Calculated properties

## C10H8I2N2Pt in C2/c, at 2 GPa
rVV10 results
remark: doubtful: the cell may not be fully relaxed
electron effective mass: 2.64 m_e

## CrCs<sub>2</sub>I<sub>6</sub>Na in P-3m1, trigonal
LDA results
remark: doubtful
electron effective mass: 1.09 m_e

## AsAu<sub>2</sub>Cs<sub>4</sub>P in Amm2, orthorhombic, -0.8% uniaxial strain along [100]
r²SCAN results
electron effective mass: 0.41 m_e

## C<sub>9</sub>H<sub>5</sub>N in P-1, triclinic
PBEsol+D3 results
electron effective mass: 1.42 m_e